{"compound": "In₇P₆Sb", "space_group": "R3m", "method": "PET-OMat-S (machine-learned potential)", "Voigt–Reuss–Hill shear modulus [GPa]": 27.31, "Young's modulus (Voigt–Reuss–Hill average) [GPa]": 69.91, "elastic modulus C11 [GPa]": 93.18, "elastic modulus C12 [GPa]": 34.46, "elastic modulus C13 [GPa]": 29.20, "elastic modulus C33 [GPa]": 104.4}